Computed values

DFT-LDA gives a freestanding sheet of VNbTe₄ an electron work function of 5.22 eV.

DFT (PBEsol) gives a freestanding sheet of cobaltous bromide (ε_biax = -1.5% in plane) an electron work function of 5.65 eV.

DFT (PBEsol) gives a freestanding sheet of NbSTe (in the PtSTe lattice) (remark: doubtful) an electron work function of 5.20 eV.

DFT (PBE) gives a freestanding sheet of TiSeTe (in the HfSeTe lattice) (remark: doubtful) an electron work function of 4.95 eV.

DFT (r2SCAN) gives a freestanding sheet of WZrTiS₆ an electron work function of 5.59 eV.

DFT (PBE) predicts that a freestanding sheet of TiSTe (ε_biax = -1% in plane) (remark: doubtful) has an electron work function of 5.10 eV.

DFT (PBE) gives a freestanding sheet of TiTaS₂Te₂ (ε_biax = +2% in plane) an electron work function of 4.65 eV.

HSEsol predicts that a sheet of SeMoO6 (on the lattice of WMoO6) (remark: doubtful: this k-mesh is coarse for a metal) has an electron work function of 9.58 eV.

DFT (r2SCAN) gives a sheet of Ga2SSeTe (remark: doubtful) an electron work function of 5.32 eV.

DFT (r2SCAN) predicts that a freestanding sheet of TbLaTe₆ (ε_biax = +1.6% in plane) (remark: doubtful) has an electron work function of 5.19 eV.

DFT (PBE) gives a sheet of Ti4S4Te3Se an electron work function of 4.70 eV.

PW91 predicts that a sheet of VHfS2Se2 (+2% uniaxial strain along a shortest lattice vector, other dimensions held) (remark: doubtful) has an electron work function of 5.48 eV.

DFT (PBEsol) gives a freestanding sheet of niobium(IV) selenide an electron work function of 5.57 eV.

DFT (r2SCAN) gives a freestanding sheet of Ti₂SSe₃ an electron work function of 5.42 eV.

DFT (r2SCAN) predicts that a freestanding sheet of AlVSe₄ (ε_biax = +0.75% in plane) has an electron work function of 5.64 eV.

DFT (PBE) predicts that a freestanding sheet of Pb₂CrMoTe₆ has an electron work function of 4.88 eV.

DFT (r2SCAN) predicts that a freestanding sheet of HfSTe (in the MoSTe lattice) (remark: doubtful) has an electron work function of 5.22 eV.

RPBE gives a freestanding sheet of TaWTe₄ an electron work function of 4.78 eV.

hybrid DFT (HSE06) gives a freestanding sheet of SnSTe (in the MoSTe lattice) (remark: doubtful: this k-mesh is coarse for a metal) an electron work function of 5.71 eV.

rSCAN predicts that a freestanding sheet of palladous bromide has an electron work function of 5.56 eV.

DFT-LDA gives a freestanding sheet of iron monoselenide (uniaxial Δa/a0 = -1%, with a the shortest lattice vector) (remark: doubtful) an electron work function of 4.57 eV.

PBE+SOC gives a freestanding sheet of AgGaSSe (remark: doubtful) an electron work function of 5.58 eV.

WC gives a freestanding sheet of manganese(II) chromate (in the FeCrO₄ lattice) an electron work function of 7.18 eV.

DFT (PBE) gives a freestanding sheet of RuNbTe₄ an electron work function of 4.22 eV.